Calculated properties

Crystal, System, Method, Remark, "Removal energy of the most easily removed site found, with surface species providing any ligands [eV]"
"Mo(110) slab, initially bare, with Cl surface coverage of 4.8 atoms per square nanometre", "removal of one surface atom as Mo(g), simulation cell with a 0.84 nm² cross-section parallel to the surface", RPBE//r2SCAN+rVV10, not checked against measurements; an upper bound, 6.37
"initially bare Cu(111), after adsorbing 18.2 F per nm²", "removal of one surface atom as Cu(g), 0.66 nm² cell", rev-vdW-DF2//r2SCAN+rVV10, "not checked against measurements; a rebuilt layer, which a real surface needn't reach; an upper bound", 3.45
"fluorinated bixbyite In2O3(111), with 3.4 bridging F per nm², after adsorbing 3.4 HF per nm²", "removal of one surface atom as InF3(g), 1.78 nm² cell", RPBE//r2SCAN+rVV10, "not checked against measurements; a rebuilt layer, which a real surface needn't reach; an upper bound", 2.04
Cl/NiAl(110) with 8.7 Cl atoms nm⁻² adsorbed on the originally clean surface, "removal of one surface atom as Ni(g), simulation cell with a 0.92 nm² cross-section parallel to the surface", RPBE//r2SCAN+rVV10, not checked against measurements; an upper bound, 4.53
"Si0.5Ge0.5(100)-(2×1) with one H per dimer atom, after substituting Cl for 3.3 H per nm²", "removal of one surface atom as SiCl(g), simulation cell with a 1.23 nm² cross-section parallel to the surface", RPBE//r2SCAN+rVV10, not checked against measurements; an upper bound; one random arrangement of the alloy, 4.53
"Au(100) slab, initially bare, with Br surface coverage of 3.0 atoms per square nanometre", "removal of one surface atom as AuBr(g), simulation cell with a 1.34 nm² cross-section parallel to the surface", RPBE//r2SCAN+rVV10, not checked against measurements; an upper bound, 1.81
restructured a-SiO2 with F after adsorption of 4.1 HF molecules per nm², "removal of one surface atom as H2O(g), simulation cell with a 1.45 nm² cross-section parallel to the surface", HSE06//r2SCAN+rVV10, "not checked against measurements; a rebuilt layer, which a real surface needn't reach; an upper bound; one patch of a glass that a learned potential made", 0.52
"reconstructed, initially bare β-Ga2O3(010) surface with 2.9 HBr/nm² adsorbed", "removal of one surface atom as H2O(g), simulation cell with a 1.37 nm² cross-section parallel to the surface", rev-vdW-DF2//r2SCAN+rVV10, not checked against measurements; an upper bound, 1.77
"monolayer MoS2, after adsorbing 5.7 H per nm²", "removal of one surface atom as SH(g), 1.40 nm² cell", HSE06//r2SCAN+rVV10, "not checked against measurements; an upper bound; this coverage is unstable against its neighbours, or a lower structure was missed", 0.12
Cl/GaAs(110) with 17.7 Cl atoms nm⁻² adsorbed on the originally clean surface, "removal of one surface atom as GaCl3(g), simulation cell with a 1.35 nm² cross-section parallel to the surface", HSE06//r2SCAN+rVV10, "not checked against measurements; a rebuilt layer, which a real surface needn't reach; an upper bound", 0.28
initially bare C-type (bixbyite) Y2O3(111) after 2-for-1 substitution of Cl for O at 1.5 O sites per square nanometer, "removal of one surface atom as YCl3(g), simulation cell with a 1.94 nm² cross-section parallel to the surface", HSE06//r2SCAN+rVV10, not checked against measurements; an upper bound, 7.35
"initially bare α-Al2O3(0001), after adsorbing 7.3 HBr per nm²", "removal of one surface atom as H2O(g), 1.37 nm² cell", rev-vdW-DF2//r2SCAN+rVV10, "not checked against measurements; a rebuilt layer, which a real surface needn't reach; an upper bound", 1.92
initially bare (100) surface of TiN after N→O exchange of 2.8 per nm², "removal of one surface atom as NO(g), simulation cell with a 0.71 nm² cross-section parallel to the surface", rev-vdW-DF2//r2SCAN+rVV10, not checked against measurements; an upper bound, 9.92
"initially bare RuAl(110), after adsorbing 4.0 Br per nm²", "removal of one surface atom as Ru(g), 1.00 nm² cell", r2SCAN+rVV10, not checked against measurements; an upper bound; r2SCAN+rVV10's magnetism here may be an artefact, 7.23
"germanium (111), monolayer hydrogen-terminated (one H per top Ge atom), after 0.8 H per nm² are replaced by iodine", "removal of one surface atom as GeI(g), simulation cell with a 1.25 nm² cross-section parallel to the surface", RPBE//r2SCAN+rVV10, not checked against measurements; an upper bound, 3.47
"Al(110) slab, initially bare, with H surface coverage of 17.8 atoms per square nanometre", "removal of one surface atom as Al(g), simulation cell with a 0.90 nm² cross-section parallel to the surface", RPBE//r2SCAN+rVV10, "not checked against measurements; a rebuilt layer, which a real surface needn't reach; an upper bound", 3.48